Calculated properties

LDA gives the (100) face of orthorhombic BaCaCdPAs in Cmc21 (d_slab = 8.7 Å) an ionization potential of 3.94 eV.

HSE06 predicts that a 2D sheet of rhombohedral PbBi2Po4 in R-3m (1-layer-thick film) has an ionization potential of 5.13 eV.

HSE06 gives a Co-on-Rh substitution in a sheet of RhAlCl6 (substitution level 1/4) an ionization potential of 8.14 eV.

rVV10 gives a 2D sheet of monoclinic SbS2 in C2/m (1-layer-thick film) an ionization potential of 5.59 eV.